Simulation summary

At the rev-vdW-DF2 level, NH₂NH* on PhEt-covered Mo(110) (1.1 PhEt nm⁻²) (1.75 nm² cell, PhEt: ethylbenzene) shows a shortest N-Mo distance (adsorbate N, surface Mo) of 2.16 Å, a N–H bond distance in the adsorbate of 1.03 Å and a d_N–N of the adsorbed species of 1.46 Å.